LaCuO3 in Pbcm | DFT (r2SCAN) | hole effective mass along the c axis 2.1 m_0 | m_h* (∥ b) 4.8 m_0 | effective mass of holes in the a direction 9.5 m_0